DFT results

r²SCAN run on Co6Ge2P [P-62m] finished: reflectivity (450 nm) = 49 %, reflectivity (550 nm) = 53 %, reflectivity (633 nm) = 58 %, reflectivity (650 nm) = 58 %
r²SCAN run on Y2Ag7Al3 [P2/m] finished: reflectivity (450 nm) = 42 %, reflectivity (550 nm) = 48 %, reflectivity (633 nm) = 61 %, reflectivity (650 nm) = 62 %
r²SCAN run on B6LaRu2 [Immm] finished: reflectivity (450 nm) = 41 %, reflectivity (550 nm) = 52 %, reflectivity (633 nm) = 54 %, reflectivity (650 nm) = 54 %
r2SCAN+rVV10 run on BaCaInN [Cmcm] finished: reflectivity (450 nm) = 37 %, reflectivity (550 nm) = 41 %, reflectivity (633 nm) = 35 %, reflectivity (650 nm) = 34 %
r²SCAN run on PdRhZr [Cm] finished: reflectivity (450 nm) = 51 %, reflectivity (550 nm) = 51 %, reflectivity (633 nm) = 54 %, reflectivity (650 nm) = 54 %
r²SCAN run on Ge4PtRh3Y2 [P-4m2] finished: reflectivity (450 nm) = 42 %, reflectivity (550 nm) = 47 %, reflectivity (633 nm) = 55 %, reflectivity (650 nm) = 56 %
r2SCAN+rVV10 run on KU2Se6 [Immm] finished: reflectivity (450 nm) = 31 %, reflectivity (550 nm) = 34 %, reflectivity (633 nm) = 35 %, reflectivity (650 nm) = 35 %
r²SCAN run on AlMgZn [Imma] finished: reflectivity (450 nm) = 82 %, reflectivity (550 nm) = 80 %, reflectivity (633 nm) = 81 %, reflectivity (650 nm) = 81 %